Crystal & Symmetry & Method & Result \\
\hline
Ti3Ta & Pmm2 & r²SCAN & unscreened Drude plasma energy 4.00 eV; minimum unscreened plasma energy over polarizations 3.40 eV; ħω of the lowest plasmon 9.33 eV; absorptance averaged over the solar spectrum in the opaque limit 41 %; visible light transmission (VLT) through a 10 nm film 20 %; width of the hyperbolic region 0.00 eV \\
Sr3In2Sn2 & Immm & HSE & calculated band gap 0.0 eV \\